Computed values

tetragonal PdPt₂Au₉ (P4/mmm) was studied in DFT-r2SCAN, where its D(E_F) with spin-orbit interaction equals 0.39 per eV per atom. Within DFT-r2SCAN, LaTi2Al20 (Fd-3m) is found to have an electric field gradient V_zz at La of 0.00 ×10²¹ V/m², an electric field gradient V_zz at Ti of -2.73 ×10²¹ V/m², a η_Q(Ti) of 0.00, a size of the Ti NMR quadrupolar coupling C_Q of 16.3 MHz and a max. NQR freq. (Ti) of 3.50 MHz. Within r²SCAN+U, monoclinic SrCoF₆ (C2/m) is found to have a size of the Co NMR quadrupolar coupling C_Q of 135 MHz and a max. NQR freq. (Co) of 27.3 MHz. orthorhombic Hf₂AsPS₂ (Imm2) was studied in DFT-r2SCAN, where its Hf 5d PDOS at E_F (states/eV/Hf atom) equals 0.26, its As 4s PDOS at E_F (states/eV/As atom) equals 0.005, its As 4p PDOS at E_F (states/eV/As atom) equals 0.13, its P 3p PDOS at E_F (states/eV/P atom) equals 0.11 and its S 3p PDOS at E_F (states/eV/S atom) equals 0.045. Within r²SCAN shifted to the HSE06 gap, monoclinic Na₆H₅F (C2/m) is found to have a direct absorption onset at α = 1 μm⁻¹ of 5.61 eV, a calculated onset–gap separation (E_onset − E_gap) of 0.38 eV, a direct absorption onset at α = 10 μm⁻¹ of 5.75 eV, a direct absorption coefficient at 589 nm of 0.00 per μm and an ideal solar cell efficiency for a 0.5 μm thick absorber with direct absorption only of 0.0 %. monoclinic Ag₂In₂Te₃Se (C2) was studied in r²SCAN+rVV10, where its pressure coefficient of the band gap dE_g/dP equals 43.3 meV/GPa, its calculated dE_g/d ln V equals -2.01 eV, its calculated hydrostatic deformation potential of the lowest direct gap (dE/d ln V) equals -2.01 eV and its incompressibility K equals 46.4 GPa. Within DFT-r2SCAN, monoclinic V₃Mo₃Ru (P2₁/m) is found to have a ΔH_f of -0.2 eV per atom. monoclinic TbUSe₄ (C2/m) was studied in r²SCAN+rVV10, where its effective mass of electrons in the layer plane equals 5.7 m_0, its electron density-of-states effective mass equals 6.7 m_0, its N_C (300 K) equals 4.4e+20 cm⁻³, its spacing of the two lowest conduction bands in the spin channel of the CBM equals 0.02 eV, its hole mass equals 1.1 m_0 and its hole effective mass parallel to the layers equals 0.83 m_0. monoclinic AgInAs₂O₇ (C2/c) was studied in DFT-r2SCAN, where its distance between the nearest arsenic and oxygen atoms equals 1.66 Å, its distance between the nearest indium and oxygen atoms equals 2.13 Å and its distance between the nearest silver and oxygen atoms equals 2.36 Å. Within DFT-r2SCAN, tetragonal RbNa₂TaO₄ (I-42m) is found to have an electron density-of-states effective mass of 0.57 m_0, a N_C (300 K) of 1.1e+19 cm⁻³, an energy of the next conduction band above the lowest one of 2.28 eV, a hole mass of 7.1 m_0, a density of states effective mass of holes of 17 m_0 and a valence band effective density of states N_v at 300 K of 1.8e+21 cm⁻³. Within DFT-r2SCAN, tetragonal Ba₂TaO₄ (I4/mmm) is found to have a volume-normalized absorption cross section of a small nanosphere in water (400–700 nm) of 5.0 μm²/μm³ and a volume-normalized absorption cross section of a small nanosphere in water (700–1350 nm) of 38 μm²/μm³. Within DFT-r2SCAN, tetragonal Y₃Au₂ (P4/mbm) is found to have a ħω_p of 2.11 eV, an RMS Fermi velocity of 1.98 ×10⁵ m/s, a ρλ of 24.1 ×10⁻¹⁶ Ω m², a plasma frequency along the direction where it is lowest of 1.93 eV, a maximum Drude plasma frequency of 2.42 eV and a ρλ product along the best axis of 19.9 ×10⁻¹⁶ Ω m².